MgRh3In2 (P-3m1), (10-10) surface, 7.7 Å film / DFT (r2SCAN) / electronic DOS in a window of about ±0.2 eV centered on the Fermi energy: 0.419 states/eV per atom
La2Cu3PtGe4 (P-4m2) / DFT (r2SCAN) / unit-cell parameter a: 4.278 Å / c: 10.09 Å
orthorhombic Hf5NbRu6 (Immm), Va_Ru (q = 0) (next to 6 Hf and 2 Nb), 24-atom cell, from the pure elements / DFT (r2SCAN) / formation enthalpy: 1.9 eV
ZrV4Mo (F-43m), Cr substituting for V, 1 in 16 / DFT (r2SCAN) / unit-cell parameter a: 7.140 Å / average nearest-neighbor distance at the 6-coordinate dopant site: 2.468 Å / volumetric strain based on volume per atom: -0.506 %
orthorhombic In2Al3P3As2 (Imm2), Zn_Al (site 2 of 3), 1 in 15 / DFT (PBEsol) / substitution energy E_sub: 1.3 eV
monoclinic La3Al4Ge2 (C2/m), (0 1 0) surface plane, 6.5 Å film / HISS+SOC / work function: 4.0 eV
trigonal Pt2BiTe3 (P-3m1), Sb_Bi, 1 in 6 / PET-OMAD-S (machine-learned potential) / substitution energy E_sub: -0.1 eV
B2 TiRu (Pm-3m), As substituting for Ti, 1 in 16 / hybrid DFT (HSE06) / electronic DOS in a window of about ±0.4 eV centered on the Fermi energy: 0.149 states/eV per atom
orthorhombic CaMg4Rh (Pmma), Va_Mg (q = 0) (5-fold site), 24-atom cell, from the pure elements / OFR2 (remark: doubtful: it includes the strain energy of another functional's geometry) / formation enthalpy: 1.5 eV
Sn2CdHgS4 (P2/m) / TASK / electronic DOS in a window of about ±0.4 eV centered on the Fermi energy: 0.168 states/eV per atom
orthorhombic MgCd2Hg2S5 (Imm2), S_i (q = 0), 30-atom cell, from the pure elements / vdW-DF-cx (remark: doubtful: it includes the strain energy of another functional's geometry) / formation enthalpy: 1.3 eV
Rh5Cu2 (Immm) / PET-OMAD-S (machine-learned potential) / enthalpy of formation: 0.1 eV/atom
hexagonal TaAg2 (P6/mmm) / SOGGA / electronic DOS in a window of about ±0.4 eV centered on the Fermi energy: 0.342 states/eV per atom
rhombohedral Sc3Pt4In (R-3m) / DFT (PBEsol) / bulk modulus B: 151 GPa
Zr5Ru (C2/m), (100) surface, 5.1 Å film / DFT (PBEsol) / surface energy per unit area: 1.7 J m⁻²
rhombohedral lanthanum vanadium trioxide (LaVO3) (R-3c) / PBEsol+DMFT (remark: not the ground state) / maximum dynamically screened moment of a d shell in the paramagnetic state: 1.897 μ_B / largest instantaneous d-shell magnetic moment: 2.127 μ_B
W2N3 (P63/mmc), C substituting for N (3-fold site), 1 in 24 / SG4 (remark: doubtful: it includes the strain energy of another functional's geometry) / substitution energy E_sub: 2.4 eV
monoclinic Y3Ru3Ga8 (C2/m), Ga_i (q = 0), 28-atom cell, from the pure elements / DFT (PBEsol) / formation enthalpy: 1.4 eV
rhombohedral SrLa2ZrO6 (R3), Ta_Zr, 1 in 4 / PBEsol+U / total spin magnetic moment of the cell: 1 μ_B / largest atomic spin magnetic moment: 0.425 μ_B
RhCoHgAl (F-43m) / SOGGA / electronic DOS in a window of about ±0.4 eV centered on the Fermi energy: 0.900 states/eV per atom / spin polarisation near the Fermi level: -19.02 % / largest atomic spin magnetic moment: 0.253 μ_B
tetragonal LaScPt2Zn (I-4m2), (1 0 0) surface plane, 6.1 Å film / MS-B86bl (remark: doubtful: it includes the strain energy of another functional's geometry) / surface energy per unit area: 1.2 J m⁻²
cubic Ir3Rh (Pm-3m), (1 1 1) surface plane, 17.6 Å film / hybrid DFT (HSE06) / computed band gap Eg: 0.0 eV
triclinic AgC4NH3I (P-1), Al_C (site 3 of 4), 1 in 16 / SCAN+rVV10 / total spin magnetic moment of the cell: 1 μ_B / largest atomic spin magnetic moment: 0.308 μ_B
orthorhombic KRbCo4Se4 (Cmmm) / HSE12s / magnetic moment per atom: 1.0 μB/atom